Q: What does r2SCAN give for a vacancy of Ga in wurtzite GaN (P63mc) (net spin 3 μB at charge 0 and 2 μB at charge -1) (remark: the spin is unsure; such values missed their lab check)?
A: The relaxation energy (charge 0, from the geometry of charge -1) is 0.37 eV, the Huang Rhys factor (charge 0, from the geometry of charge -1) is 9.2, the effective phonon energy (charge 0, along the 0/-1 configuration coordinate) is 30 meV, the relaxation energy (charge -1, from the geometry of charge 0) is 0.36 eV, the Huang Rhys factor (charge -1, from the geometry of charge 0) is 7.9 and the effective phonon energy (charge -1, along the 0/-1 configuration coordinate) is 34 meV.

Task: estimate the optB88-vdW//r²SCAN+rVV10 result for the reaction SiMe3(NMe2) → SiC5H15N(H)* (in which the surface's O-H bond parts, with what it took from the surface in brackets; SiMe3(NMe2) = (dimethylamino)trimethylsilane) on amorphous TiO₂ film surface with an areal OH density of 4.1/nm² (A = 1.46 nm² per cell) (remark: not checked against measurements; one patch of a glass that a learned potential made).
Answer: reaction energy (from the separated reactants to the adsorbed products) -1.80 eV

Q: What does PBEsol on r²SCAN geometries give for the intrinsic stacking fault on (111) in a random diamond-cubic Si0.333Ge0.667 alloy (in the absence of segregation) (remark: the same calculation in r2SCAN missed its lab check)?
A: The fault energy is 53.0 mJ/m².

Q: What does ωB97M(2)//PBE0-D3(BJ) give for the gas-phase reaction GaH3 + HF → GaH2F + H2 (remark: not checked against measurements; the barrier from the reactants' complex may be much higher)?
A: The activation enthalpy at 298 K (one step, from separated reactants) is 18.7 kJ/mol.

Task: estimate the r²SCAN with HSE06 band edges result for a Sb substitutional on Sc in cubic Sc₂O₃ (at the 8a Wyckoff position with 6 O nearest neighbours, average distance 2.12 Å).
Answer: zero phonon line (hole capture at charge 0) 3.00 eV, relaxation energy (hole capture at charge 0) 1.16 eV, mean phonon energy (hole capture at charge 0) 60 meV, lower bound on the Huang Rhys factor (hole capture at charge 0) 19.3, classical barrier to nonradiative capture (hole capture at charge 0) 0.72 eV and emission width at 300 K (hole capture at charge 0) 0.69 eV

Task: estimate the RPBE//rev-vdW-DF2 result for the decomposition of chemisorbed or physisorbed CNH₂ to surface-bound CNH and H on Ni/Si-terminated NiSi(111) (remark: not checked against measurements).
Answer: reaction energy (each species adsorbed separately) -0.26 eV

Task: estimate the HSE06 ΔSCF on r²SCAN+rVV10 geometries result for an Al atom (bonded to 2 C and Cl) of gaseous chlorodiethylaluminium (AlEt2Cl) (molecule in vacuo) (remark: its lab check passed, but lacked some of these elements; its calibration, in a metal, may not carry over).
Answer: core-level Al 2p3/2 binding energy (from the vacuum level, calibrated to one measured line) 80.09 eV

Task: estimate the RPBE result for a Ge substitutional on Mo in Mo₃Si (Pm3̄n, no. 223) (remark: not checked against measurements).
Answer: formation energy relative to that of Ge's most stable site (extreme Mo-rich limit, where a native defect costs no energy) 3.49 eV, formation energy relative to that of Ge's most stable site (extreme Si-rich limit, where a native defect costs no energy) 0.02 eV and formation energy relative to that of Ge's most stable site (chemical potentials midway between their two extremes) 1.76 eV